Crystal & System & Theory & Remark & Result \\
\hline
phosphorus-doped oxide (PSG) with 1 P per 8 Si (Si$_{32}$P$_4$O$_{74}$ cell) & reaction P-O + CH3OH → P-OCH3 + H-O of one molecule with one P-O bond, at the transition state for a representative 1.56 Å P–O bond, attacked P coordinated by 4 O, leaving O by 1 P and 1 Si at 144° to the bond & r2SCAN+rVV10 & the glass is a bond-switching model; the highest of 2 saddles; the H passes by way of another atom; a higher saddle may lie on the way & imaginary frequency ω$_i$ of the unstable mode in an otherwise rigid glass 1209 1/cm; d(P–O) between the attacked and leaving atoms 1.61 Å; P–O distance (attacked atom to the molecule's O) 1.98 Å; O–H distance (O from the molecule, H the transferred atom) 1.17 Å; separation between the departing oxygen and the hydrogen being transferred 3.38 Å \\
amorphous carbon hydrogenated to 36 at.% H (model composition C$_{96}$H$_{54}$) & reaction C=C + NH3 → C(NH2)-CH of one molecule with one C=C bond, at one 1.34 Å bond picked as typical, with the attacked C bonded to 1 H and 2 C, and the double bond's other C to 3 C at angles of 117° and 126° to the bond, at the transition state & r2SCAN+rVV10 & the glass is a bond-switching model & imaginary frequency ω$_i$ of the unstable mode in an otherwise rigid glass 1400 1/cm; distance from the attacked C to the double bond's other C 1.50 Å; C–N distance (attacked atom to the molecule's N) 1.56 Å; N–H distance (N from the molecule, H the transferred atom) 1.18 Å; distance from the double bond's other C to the transferred H 1.56 Å \\
Si$_{28}$B$_{24}$N$_{54}$C$_8$H$_{10}$ model of amorphous SiBCN with 8 at.% hydrogen & reaction Si-C + CH3OH → Si-OCH3 + H-C of one molecule with one Si-C bond, TS structure, single representative site, starting from Si-C length 1.9 Å, attacked Si coordination 3 N + 1 C, leaving C coordination 2 B + 2 Si, angles at C of 99, 107 and 119 deg to the bond & r2SCAN+rVV10 & the glass is a bond-switching model; other bonds change too; the highest of 2 saddles & imaginary frequency ω$_i$ of the unstable mode in an otherwise rigid glass 765 1/cm; d(Si–C) between the attacked and leaving atoms 2.10 Å; Si–O distance (attacked atom to the molecule's O) 1.82 Å; O–H distance (O from the molecule, H the transferred atom) 1.32 Å; separation between the departing carbon and the hydrogen being transferred 1.29 Å \\